Simulation summary

* Ag<sub>4</sub>ClI<sub>3</sub> (P3m1): LDA volume per atom 28 Å³/atom